Relaxed structures from a DFT study of randomly placed Mo atoms on Sc sites in Al3Sc (Pm-3m); 2.9 per 100 lattice sites, or 12% of the Sc sites

They can include metastable forms, forms that only their symmetry keeps from distorting, and reference structures, such as a clean host or a free molecule. Many lattices were held, and may come from another functional. Learned potentials proposed many of the starting structures, and made any amorphous part.

A periodic cell (156 Al, 6 Mo and 46 Sc atoms), relaxed in PBEsol with the lattice free:
208
Lattice="-0.0027 8.1143 -12.1411 -0.0044 12.1719 8.0944 16.2011 -0.0057 -0.0002" pbc="T T T"
Sc 8.105 8.12 -12.129
Sc 12.164 8.114 -12.129
Al 2.01 8.095 -10.115
Al 6.058 8.113 -10.11
Al 10.133 8.128 -10.105
Al 14.191 8.109 -10.11
Al 4.037 10.141 -10.124
Al 8.106 10.148 -10.109
Al 16.189 10.142 -10.107
Al 12.155 10.178 -10.079
Al 10.125 6.081 -8.089
Al 14.195 6.072 -8.09
Sc 0.015 8.092 -8.06
Sc 4.024 8.089 -8.076
Sc 8.085 8.114 -8.075
Sc 12.169 8.095 -8.094
Al 2.022 10.134 -8.076
Al 6.058 10.138 -8.081
Al 10.156 10.174 -8.091
Al 14.154 10.167 -8.092
Sc 0.009 12.172 -8.084
Sc 4.033 12.175 -8.086
Sc 8.087 12.165 -8.09
Mo 12.17 12.204 -8.071
Al 10.158 14.173 -8.094
Al 14.154 14.177 -8.086
Al 2.021 6.068 -8.022
Al 6.051 6.083 -8.043
Al 8.06 6.089 -6.057
Al 12.156 6.08 -6.072
Al 10.131 8.13 -6.07
Al 14.179 8.113 -6.068
Al -0.004 10.145 -6.066
Al 8.099 10.148 -6.066
Al 12.155 10.175 -6.098
Al 2.013 12.175 -6.06
Al 6.066 12.161 -6.063
Al 10.155 12.171 -6.093
Al 14.155 12.173 -6.089
Al 4.028 14.208 -6.063
Al 8.115 14.191 -6.072
Al 12.154 14.182 -6.09
Al 6.07 16.23 -6.073
Al 10.135 16.214 -6.075
Al 6.044 4.067 -6.037
Al 0.048 6.04 -5.993
Al 2.063 8.066 -5.994
Al 6.029 8.101 -6.023
Al 4.043 10.132 -6.047
Al 16.18 14.21 -6.048
Al 1.974 16.23 -6.037
Al 14.191 16.216 -6.048
Al 2.027 4.082 -5.902
Al 4.02 6.076 -5.909
Sc 8.103 4.045 -4.057
Sc 12.149 4.047 -4.057
Mo 16.008 3.969 -4.071
Al 2.077 6.039 -4.051
Al 5.975 6.092 -4.051
Al 10.12 6.082 -4.05
Mo 4.198 3.912 -4.044
Al 14.192 6.059 -4.049
Sc 8.117 8.131 -4.046
Sc 12.158 8.117 -4.047
Sc 16.17 8.14 -4.047
Mo 4.081 8.28 -4.041
Al 2.034 10.132 -4.044
Al 6.059 10.14 -4.044
Al 10.143 10.156 -4.044
Al 14.161 10.153 -4.044
Sc 4.038 12.187 -4.045
Sc 8.105 12.163 -4.043
Sc 12.158 12.181 -4.044
Sc 16.189 12.156 -4.044
Al 1.985 14.225 -4.038
Al 6.071 14.201 -4.039
Al 10.131 14.19 -4.044
Al 14.182 14.203 -4.043
Sc 4.042 16.232 -4.039
Sc 8.109 16.215 -4.043
Sc 12.147 16.211 -4.042
Mo 16.155 16.162 -4.04
Al 1.969 18.222 -4.037
Al 14.207 18.218 -4.04
Al 6.062 18.258 -4.039
Al 10.129 18.253 -4.043
Al 2.028 4.08 -2.199
Al 4.023 6.075 -2.193
Al 4.038 2.045 -2.058
Al 0.011 2.06 -2.071
Al 6.049 4.061 -2.06
Al 0.048 6.034 -2.112
Al 2.061 8.07 -2.102
Al 6.035 8.104 -2.072
Al 8.093 2.02 -2.029
Al 12.156 2.02 -2.023
Al 14.185 4.049 -2.047
Al 10.122 4.053 -2.032
Al 8.064 6.087 -2.039
Al 12.159 6.079 -2.03
Al 10.134 8.131 -2.024
Al 14.173 8.112 -2.027
Al -0.005 10.149 -2.022
Al 4.044 10.136 -2.041
Al 8.102 10.146 -2.026
Al 12.155 10.175 -1.994
Al 2.013 12.183 -2.022
Al 6.065 12.164 -2.022
Al 10.159 12.172 -1.996
Al 14.157 12.177 -1.997
Al 4.026 14.215 -2.019
Al 8.109 14.193 -2.014
Al 12.158 14.183 -1.997
Al 16.188 14.215 -2.036
Al 1.982 16.233 -2.03
Al 6.061 16.231 -2.01
Al 10.127 16.216 -2.013
Al 14.197 16.218 -2.042
Al -0.003 18.222 -2.042
Al 4.017 18.25 -2.01
Al 12.167 18.248 -2.025
Al 8.089 18.257 -2.008
Al 2.028 6.07 -0.095
Al 6.059 6.082 -0.051
Sc 16.197 0.029 -0.005
Al 2.023 2.04 -0.044
Al 6.063 2.03 -0.013
Al 10.134 2.038 0.022
Al 14.178 2.037 0.009
Sc 0.01 4.063 -0.019
Sc 4.038 4.062 -0.032
Sc 8.084 4.061 -0.014
Sc 12.16 4.053 -0.014
Al 10.128 6.074 0.011
Al 14.181 6.068 -0.01
Sc 0.007 8.09 -0.037
Sc 4.035 8.097 -0.031
Sc 8.097 8.104 -0.014
Sc 12.161 8.091 -0.004
Al 2.021 10.141 -0.019
Al 6.061 10.137 -0.017
Al 10.161 10.168 -0.005
Al 14.151 10.17 -0.004
Sc 0.012 12.192 0.005
Sc 4.029 12.19 0.007
Sc 8.088 12.166 -0.004
Mo 12.179 12.207 -0.011
Al 2.017 14.219 0.037
Al 6.059 14.205 0.017
Al 10.155 14.177 0
Al 14.164 14.188 -0.001
Sc 0.004 16.23 0.034
Sc 4.027 16.236 0.022
Sc 8.08 16.231 0.024
Sc 12.16 16.234 -0.001
Al 2.025 4.054 2.005
Al 6.064 4.056 2.017
Al 4.044 6.084 2
Al 8.109 6.078 2.019
Al 16.191 6.072 2.01
Al 2.015 8.11 2.005
Al 6.067 8.109 2.01
Al 10.139 8.107 2.017
Al 14.172 8.111 2.009
Al 4.039 10.137 2.023
Al 8.113 10.138 2.013
Al 16.184 10.137 2.011
Al 12.157 10.17 1.988
Al 2.015 12.201 2.033
Al 6.066 12.17 2.025
Al 10.161 12.163 1.991
Al 14.154 12.171 1.994
Al 8.1 14.188 2.02
Al 12.153 14.171 1.993
Al 10.124 16.211 2.022
Al 14.174 16.214 2.03
Al 10.161 4.057 2.055
Al 14.152 4.052 2.058
Al 12.153 6.053 2.051
Al 0.003 14.223 2.056
Al 4.031 14.225 2.06
Al 6.069 6.084 4.037
Sc 4.035 8.112 4.05
Sc 8.114 8.113 4.034
Sc 12.161 8.124 4.044
Sc 16.182 8.107 4.026
Al 6.069 10.134 4.043
Al 10.139 10.142 4.029
Al 14.177 10.134 4.043
Sc 8.103 12.165 4.035
Sc 16.192 12.155 4.042
Al 6.076 14.182 4.049
Al 10.13 14.187 4.031
Al 14.167 14.187 4.031
Al 2.009 14.295 4.043
Al 2.014 6.092 4.053
Al 2.006 10.141 4.056
Sc 4.03 12.159 4.055
Sc 12.167 12.16 4.056
Al 4.026 10.137 6.075
Al 8.103 10.14 6.065
Al 12.168 10.133 6.078
Al 16.189 10.103 6.1
Al 2.002 12.19 6.064
Al 6.068 12.175 6.068
Al 10.131 12.165 6.072
Al 14.181 12.159 6.074
Sc 4.026 12.176 8.079

A periodic cell (156 Al, 6 Mo and 46 Sc atoms), relaxed in PBEsol with the lattice free:
208
Lattice="-12.1512 -8.1161 -4.046 -8.1004 4.0559 12.1409 -4.0443 12.1634 -8.0886" pbc="T T T"
Al -14.221 4.064 -10.069
Al -12.194 6.078 -10.092
Al -14.19 2.025 -8.085
Mo -16.172 3.89 -8.115
Sc -12.155 4.05 -8.088
Al -14.299 6.076 -8.086
Al -10.131 6.077 -8.084
Sc -12.151 8.104 -8.086
Sc -8.082 8.106 -8.076
Al -6.058 10.139 -8.075
Al -16.215 6.054 -6.173
Al -12.171 -2.045 -6.072
Al -14.186 -0.023 -6.062
Al -10.131 -0.011 -6.067
Al -16.219 2.039 -6.075
Al -12.161 2.016 -6.072
Al -8.088 2.024 -6.062
Al -10.128 4.047 -6.066
Al -18.201 4.05 -6.083
Al -14.225 4.059 -6.109
Al -20.21 6.045 -6.061
Al -12.192 6.081 -6.079
Al -8.079 6.078 -6.054
Al -14.222 8.095 -6.108
Al -10.12 8.11 -6.061
Al -6.061 8.1 -6.055
Al -8.078 10.142 -6.05
Al -4.048 10.141 -6.053
Al -6.026 12.171 -6.018
Al -18.242 2.056 -4.055
Mo -4.021 4.027 -4.057
Sc -12.173 4.051 -4.055
Al -18.238 6.043 -4.081
Al -14.195 6.076 -4.082
Sc -16.216 8.103 -4.061
Sc -12.157 8.105 -4.052
Sc -12.168 -4.058 -4.035
Al -14.186 -2.037 -4.018
Al -10.142 -2.038 -4.029
Sc -16.208 -0.015 -4.035
Sc -12.171 -0.014 -4.04
Sc -8.102 -0.004 -4.036
Al -14.192 2.015 -4.043
Al -10.133 2.023 -4.046
Al -6.036 2.052 -4.038
Sc -16.194 4.046 -4.039
Sc -8.1 4.054 -4.042
Al -6.029 6.047 -4.039
Al -2.053 6.042 -4.038
Al -10.123 6.08 -4.043
Sc -8.082 8.112 -4.031
Sc -4.052 8.118 -4.034
Al -10.113 10.141 -4.026
Al -6.056 10.16 -4.019
Sc -8.096 12.172 -4.047
Al -18.251 4.048 -2.057
Al -20.247 6.056 -2.053
Al -14.143 -4.056 -1.957
Al -10.182 -4.071 -1.969
Al -6.08 -4.057 -2.016
Al -12.174 -2.044 -1.983
Al -8.115 -2.03 -2.01
Al -18.202 -0.02 -1.982
Al -14.212 -0.018 -1.979
Al -10.13 -0.013 -2.015
Al -6.063 0.019 -2.019
Al -16.212 2.012 -2.008
Al -12.17 2.021 -2.017
Al -8.077 2.035 -2.018
Al -4.041 2.056 -2.041
Al -14.184 4.043 -2.024
Al -6.03 4.048 -2.042
Al -2.048 4.049 -2.043
Al -10.12 4.057 -2.018
Al -4.041 6.048 -2.04
Al -16.219 6.077 -2.039
Al -12.147 6.08 -2.022
Al -8.075 6.079 -2.016
Al -18.236 8.094 -2.035
Al -14.178 8.107 -2.029
Al -10.104 8.121 -2.014
Al -6.065 8.116 -2.012
Al -16.203 10.133 -2.03
Al -12.129 10.138 -2.022
Al -8.07 10.177 -1.99
Al -10.084 12.169 -2
Al -12.156 -6.091 -1.903
Al -16.202 -2.007 -1.947
Al -14.066 -6.111 0.011
Sc -16.186 -4.091 0.013
Mo -12.166 -3.962 0.028
Al -14.195 -2.018 0.001
Al -10.151 -2.044 0.002
Al -6.07 -2.022 0.007
Sc -12.136 0.013 0.009
Sc -8.093 0.012 0.004
Sc -4.033 0.018 0.021
Mo -16.226 0.098 -0.024
Al -18.211 2.006 -0.012
Al -14.206 2 -0.005
Al -10.116 2.036 0.019
Al -6.058 2.041 0.008
Al -2.015 2.034 0.025
Sc -20.251 4.041 0.011
Sc -16.21 4.058 -0.009
Sc -12.148 4.05 0.005
Sc -8.079 4.06 0.01
Sc -4.034 4.055 0.046
Al -22.272 6.071 -0.006
Al -18.239 6.077 -0.012
Al -14.175 6.075 0
Al -10.103 6.077 0.018
Al -6.055 6.075 0.032
Sc -20.271 8.11 0.017
Sc -16.206 8.102 -0.006
Sc -12.13 8.106 0.006
Sc -8.073 8.096 0.008
Al -18.233 10.131 0.004
Al -14.165 10.135 0
Al -10.078 10.168 -0.001
Sc -12.145 12.169 -0.005
Mo -8.1 12.192 0
Al -10.089 14.174 -0.009
Al -14.148 -4.06 1.973
Al -16.201 -1.999 1.953
Al -12.174 -2.04 1.992
Al -8.112 -2.027 2.02
Al -18.199 -0.028 1.974
Al -14.209 -0.014 1.974
Al -10.121 0.01 2.028
Al -6.069 0.008 2.034
Al -20.251 2.014 2.025
Al -16.203 2.002 1.993
Al -12.147 2.027 2.025
Al -4.017 2.03 2.044
Al -22.278 4.038 2.03
Al -18.227 4.045 2.025
Al -14.177 4.037 2.02
Al -20.264 6.073 2.031
Al -16.201 6.079 2.024
Al -12.13 6.075 2.028
Al -18.232 8.105 2.03
Al -14.165 8.107 2.026
Al -10.104 8.11 2.023
Al -16.194 10.135 2.029
Al -12.123 10.141 2.02
Al -8.086 10.163 2
Al -14.158 12.165 2.028
Al -10.085 12.17 1.99
Al -12.122 14.192 2.016
Al -8.094 2.057 2.062
Al -10.088 4.054 2.063
Al -6.088 4.08 2.086
Al -8.072 6.053 2.078
Sc -16.191 -4.057 4.007
Al -18.217 -2.035 4.012
Al -14.185 -2.031 4.012
Al -10.137 -2.029 4.028
Sc -20.237 -0.018 4.035
Sc -16.206 -0.013 4.033
Sc -12.155 -0.003 4.034
Sc -8.098 -0.008 4.05
Al -18.226 2.012 4.038
Al -14.177 2.018 4.032
Sc -20.258 4.037 4.048
Sc -12.158 4.049 4.048
Al -6.067 6.084 4.047
Sc -12.131 8.108 4.036
Sc -8.108 8.128 4.048
Al -10.121 10.138 4.042
Al -6.085 2.047 4.056
Al -10.094 2.055 4.053
Sc -16.196 4.048 4.05
Mo -8.111 4.02 4.087
Al -18.223 6.075 4.053
Al -14.165 6.08 4.058
Al -10.091 6.057 4.055
Sc -16.192 8.108 4.059
Al -14.156 10.131 4.065
Sc -12.136 12.164 4.052
Al -6.09 4.074 6.026
Al -8.081 6.062 6.028
Al -18.22 -4.075 6.057
Al -20.26 -2.029 6.074
Al -16.207 -2.037 6.061
Al -18.236 -0.007 6.073
Al -14.182 -0.009 6.065
Al -10.122 0.008 6.061
Al -16.206 2.016 6.076
Al -12.136 2.028 6.065
Al -8.092 2.047 6.05
Al -14.17 4.06 6.075
Al -10.099 4.058 6.05
Al -12.135 6.101 6.092
Al -14.133 8.105 6.105
Al -10.137 8.099 6.086
Al -12.142 10.101 6.104
Al -18.253 -2.03 8.139
Sc -16.224 -0.011 8.114
Sc -12.148 0.003 8.089
Al -14.175 2.027 8.1
Al -10.115 2.033 8.084
Sc -12.139 4.048 8.092
Sc -8.087 4.064 8.086
Al -10.139 6.103 8.088
Al -12.147 2.035 10.123
Al -10.117 4.071 10.117
Sc -8.099 4.055 12.133

A periodic cell (156 Al, 6 Mo and 46 Sc atoms), relaxed in PBEsol with the lattice free:
208
Lattice="-4.0562 12.1556 -0.0071 0.0016 0.0101 -16.1948 -16.2181 -4.0496 0.0041" pbc="T T T"
Mo -3.867 -0.128 -16.131
Mo -8.259 -0.047 -16.074
Al -6.056 0.026 -14.322
Al -4.085 2.023 -14.339
Al -6.04 4.004 -14.263
Al -16.257 -2.011 -14.183
Al -12.158 -2.013 -14.166
Al -8.09 -1.993 -14.2
Al -14.203 0.009 -14.174
Al -10.137 0.008 -14.168
Al -2.043 0.013 -14.194
Al -16.237 2.029 -14.177
Al -12.154 2.032 -14.172
Al -8.059 1.998 -14.239
Al -10.124 4.046 -14.187
Al -2.083 4.044 -14.228
Al -18.252 4.056 -14.18
Al -14.188 4.067 -14.178
Al -16.216 6.094 -14.179
Al -12.161 6.088 -14.184
Al -8.096 6.084 -14.195
Al -4.066 6.065 -14.208
Al -18.249 8.112 -14.18
Al -14.18 8.124 -14.184
Al -10.13 8.143 -14.195
Al -6.083 8.105 -14.187
Al -4.058 10.131 -14.183
Al -8.11 10.158 -14.206
Sc -16.241 0.006 -12.162
Sc -8.088 0.014 -12.173
Sc -4.051 0.018 -12.158
Sc -0.019 0.02 -12.161
Al -10.132 2.03 -12.158
Al -6.065 2.025 -12.232
Al -2.042 2.039 -12.175
Sc -8.088 4.04 -12.183
Sc -4.064 4.042 -12.17
Al -18.253 6.091 -12.152
Al -14.188 6.087 -12.151
Al -10.13 6.082 -12.155
Al -6.081 6.077 -12.175
Al -2.038 6.075 -12.154
Sc -12.152 8.127 -12.164
Sc -8.108 8.119 -12.17
Al -10.124 10.149 -12.19
Al -6.08 10.142 -12.16
Al -14.205 -2.01 -12.132
Al -10.132 -2.013 -12.148
Sc -12.169 0.007 -12.145
Al -14.202 2.024 -12.131
Sc -12.165 4.05 -12.144
Sc -16.225 4.052 -12.145
Sc -16.223 8.12 -12.143
Sc -4.054 8.098 -12.15
Al -16.229 -1.991 -10.092
Al -12.176 -2.009 -10.11
Al -8.102 -2.013 -10.121
Al -14.225 0.004 -10.088
Al -10.129 0.007 -10.118
Al -6.075 0.011 -10.134
Al -2.029 0.023 -10.117
Al -16.223 2.002 -10.091
Al -12.175 2.026 -10.114
Al -8.098 2.026 -10.134
Al -4.044 2.036 -10.135
Al -18.249 4.046 -10.117
Al -14.191 4.044 -10.114
Al -10.127 4.06 -10.124
Al -6.082 4.055 -10.134
Al -2.015 4.055 -10.102
Al -16.215 6.088 -10.119
Al -12.155 6.085 -10.12
Al -8.111 6.083 -10.128
Al -4.051 6.079 -10.123
Al -18.258 8.129 -10.118
Al -14.182 8.111 -10.121
Al -10.13 8.109 -10.125
Al -6.087 8.113 -10.127
Al -8.104 10.143 -10.124
Al -4.062 10.141 -10.125
Al -14.224 -1.986 -8.091
Al -10.129 -2.017 -8.084
Mo -16.218 0.014 -8.105
Sc -12.151 0.008 -8.086
Sc -8.089 0.002 -8.084
Sc -4.059 0.014 -8.086
Al -18.226 2 -8.094
Al -14.219 2.004 -8.095
Al -10.127 2.031 -8.091
Al -6.08 2.036 -8.091
Al -2.001 2.063 -8.095
Sc -16.222 4.067 -8.094
Sc -12.153 4.057 -8.086
Sc -8.106 4.061 -8.089
Sc -4.072 4.055 -8.09
Al -18.252 6.088 -8.095
Al -14.183 6.085 -8.094
Al -10.124 6.089 -8.077
Al -6.089 6.086 -8.082
Sc -16.218 8.12 -8.092
Sc -12.15 8.115 -8.083
Sc -8.113 8.119 -8.09
Sc -4.064 8.105 -8.091
Al -10.127 10.136 -8.069
Al -6.094 10.138 -8.081
Sc -4.069 12.15 -8.091
Al -16.23 -1.988 -6.093
Al -12.166 -2.008 -6.071
Al -14.228 0.003 -6.098
Al -10.12 0.01 -6.062
Al -2.036 0.006 -6.061
Al -16.223 1.996 -6.1
Al -12.163 2.025 -6.07
Al -8.096 2.024 -6.054
Al -4.056 2.03 -6.055
Al -18.25 4.044 -6.07
Al -14.186 4.043 -6.071
Al -10.117 4.064 -6.056
Al -6.087 4.053 -6.056
Al -2.011 4.052 -6.095
Al -16.217 6.089 -6.071
Al -12.138 6.088 -6.056
Al -4.063 6.073 -6.067
Al -18.257 8.129 -6.072
Al -14.175 8.123 -6.064
Al -4.079 10.134 -6.066
Al -8.078 -1.993 -6.026
Al -6.092 -0.006 -6.018
Al -8.111 6.114 -6.026
Al -10.097 8.136 -6.009
Al -6.121 8.11 -6.03
Al -8.13 10.113 -6.009
Mo -8.173 0.074 -4.198
Al -14.199 -2.011 -4.056
Al -14.195 2.02 -4.06
Sc -16.221 4.05 -4.05
Al -2.041 6.067 -4.054
Sc -16.213 8.132 -4.053
Sc -4.056 8.096 -4.053
Al -10.084 -1.968 -4.035
Sc -16.24 -0.001 -4.025
Sc -12.164 0.007 -4.046
Sc -4.039 0.032 -4.042
Sc -0.022 0.008 -4.031
Al -10.096 1.996 -4.031
Al -6.11 1.967 -3.973
Al -2.043 2.031 -4.025
Sc -12.147 4.042 -4.046
Sc -8.089 4.027 -4.016
Sc -4.084 4.032 -4.028
Al -18.254 6.085 -4.048
Al -14.181 6.09 -4.046
Al -10.101 6.111 -4.037
Al -6.112 6.094 -4.034
Mo -8.075 8.045 -4.014
Sc -12.155 8.126 -4.031
Al -6.134 10.105 -4.033
Al -10.143 10.194 -4
Al -6.115 8.112 -2.053
Al -10.107 8.185 -2.061
Al -16.26 -2.022 -2.015
Al -12.127 -2.008 -2.03
Al -8.058 -1.87 -2.039
Al -14.189 0.002 -2.023
Al -10.021 0.004 -2.031
Al -2.071 -0.01 -1.996
Al -8.055 1.876 -1.99
Al -16.236 2.025 -2.024
Al -12.124 2.018 -2.03
Al -10.121 4.025 -2.027
Al -6.065 3.98 -1.976
Al -2.08 4.033 -1.996
Al -18.252 4.051 -2.029
Al -14.187 4.056 -2.027
Al -16.214 6.09 -2.027
Al -12.143 6.096 -2.03
Al -8.108 6.092 -2.041
Al -4.08 6.069 -2.027
Al -18.25 8.109 -2.027
Al -14.172 8.149 -2.032
Al -4.076 10.123 -2.034
Al -8.147 10.166 -2.031
Al -6.079 0.005 -1.938
Al -4.104 1.987 -1.881
Mo -4.052 4.213 -0.062
Al -14.202 -2.024 -0.001
Al -10.108 -2.003 -0.011
Sc -16.232 -0.004 -0.006
Sc -12.158 -0.002 -0.005
Sc -0.016 -0.004 -0.009
Al -6.046 1.917 -0.022
Al -14.188 2.022 -0.003
Al -10.097 1.991 -0.011
Al -2.146 2.027 -0.009
Sc -16.224 4.045 -0.006
Sc -12.141 4.045 -0.016
Sc -8.117 4.051 -0.023
Al -18.245 6.081 -0.005
Al -14.18 6.085 -0.007
Al -10.13 6.091 -0.023
Al -6.08 6.052 -0.022
Al -2.056 6.067 -0.012
Sc -16.204 8.126 -0.013
Sc -12.146 8.125 -0.019
Sc -8.118 8.115 -0.019
Sc -4.07 8.106 -0.017
Al -6.078 10.113 -0.025
Al -10.129 10.263 -0.043
